DFT results

silicon-I, vanadium interstitial defect, spin-5/2 center with charge 0 and near-Td symmetry | DD-PBE0 on HSE06 geometries (remark: the ground state is unsure) | combined contribution of all silicon atoms to the net spin magnetisation 2.36 electrons | combined contribution of all vanadium atoms to the net spin magnetisation 2.64 electrons